Calculated properties

PBEsol predicts that orthorhombic Pt₃RuNi₄ (space group Pmm2) has a theoretical density of 15.09 g/cm³, an average nearest-neighbor distance of 2.509 angstrom, a cell parameter a of 2.651 angstrom, a b-axis lattice constant of 3.627 angstrom, a unit-cell edge length c of 10.54 angstrom and an avg. NN distance at the Ru site (12 neighbors) of 2.640 angstrom.
r2SCAN gives cubic K₂TaBr₆ (space group Fm3̄m) (-0.75% biaxial strain in the (001) plane) a theoretical density of 4.298 g/cm³, an average nearest-neighbor distance of 2.807 angstrom, a minimum first-shell distance around Ta of 2.556 angstrom, a distance from tantalum to the furthest atom in its first coordination sphere of 2.565 angstrom and an ε_zz (z normal to the (001) plane) of 0.838 %.
HSE06 predicts that rhombohedral CuCPS (space group R3m) has a theoretical density of 2.808 g/cm³, an average nearest-neighbor distance of 1.747 angstrom, a cell parameter a of 3.946 angstrom, a unit-cell edge length c of 18.23 angstrom and a d_avg (P site to first-shell neighbours) of 1.539 angstrom.
HSE06 gives monoclinic Cu₂Nb₂O₇ (space group C2/m) a theoretical density of 4.739 g/cm³, an average nearest-neighbor distance of 1.853 angstrom, a cell parameter a of 6.859 angstrom, a b-axis lattice constant of 8.447 angstrom, a unit-cell edge length c of 5.391 angstrom and a lattice angle β of the conventional cell of 107.6 deg.